Q: What does DFT (LDA) give for tetragonal HfTiN2S [#107] (biaxially strained by +1% in the (001) plane, cell otherwise fixed)?
A: The theoretical minimum direct band gap is 0.516 eV.

Task: estimate the DFT-r2SCAN result for orthorhombic Mg5STe4 [#44].
Answer: theoretical minimum direct band gap 2.672 eV

Q: What does HISS give for rhombohedral LuGaAl2Se6 [#160]?
A: The theoretical minimum direct band gap is 1.791 eV.

Task: estimate the r2SCAN+rVV10 result for rhombohedral La2ZnPtO6 [#148].
Answer: theoretical minimum direct band gap 2.232 eV

Q: What does B1WC give for trigonal Mg2SrS3 [#164]?
A: The theoretical minimum direct band gap is 3.894 eV.

Task: estimate the DFT-HSE06 result for tetragonal MgCdZn2O4 [#111].
Answer: theoretical minimum direct band gap 2.417 eV

Task: estimate the HISS result for BaBO3 [P1] (at 4.5 GPa).
Answer: theoretical minimum direct band gap 6.487 eV

Q: What does GLLB-SC give for rhombohedral GaAlN2 [#166] (under 6 GPa pressure)?
A: The theoretical minimum direct band gap is 5.035 eV.

Task: estimate the LAK result for K4CdAs2 [R-3m] (at 6 GPa).
Answer: theoretical minimum direct band gap 1.599 eV

Task: estimate the DFT-r2SCAN result for monoclinic Na2Hf2O5 [#12] (-0.75% uniaxial strain parallel to [100]).
Answer: theoretical minimum direct band gap 4.061 eV

Q: What does DFT-HSE06 give for rhombohedral Cd3Zn2STe4 [#160]?
A: The theoretical minimum direct band gap is 1.235 eV.

Task: estimate the DD-r2SCANH+SOC result for monoclinic Ca3Sn2PbTe6 [#12] (biaxially strained by +1% in the (001) plane, cell otherwise fixed).
Answer: theoretical minimum direct band gap 0.250 eV

Q: What does DFT-HSE06 give for Cd2Zn2S3Te [R3m] (-2% biaxial strain in the (0001) plane)?
A: The theoretical minimum direct band gap is 0.352 eV.

Task: estimate the vdW-DF2 result for rhombohedral La3Au3SbP2H3 [#146] (keeping the La3Au3SbAs2H3 lattice).
Answer: theoretical minimum direct band gap 1.022 eV

Task: estimate the DFT-r2SCAN result for RuIn3 [P42/mnm].
Answer: theoretical minimum direct band gap 0.776 eV

Task: estimate the WC result for CaTlSbBr2Cl4 [C2] (+3% uniaxial strain along [001], other dimensions held).
Answer: theoretical minimum direct band gap 3.091 eV